Computed values

Crystal  Space group  System  Functional  Remark  Result
VTaO4  Cmmm  -  PBE  -  maximum first-shell bond length around vanadium 2.053 Å
AuCuSn2  Pnnm  -  PBE  -  volume 21.6 Å³ per atom
VNbO4  I-4m2  +1% biaxial strain parallel to (001)  PBE  -  net magnetization 0.31 μB per atom
GeSiN2O  Cm  uniaxially strained by -2% along [100]  PBE+D3  doubtful  directional harmonic mean hole mass ⟨1/mh*⟩⁻¹ 3.152 m0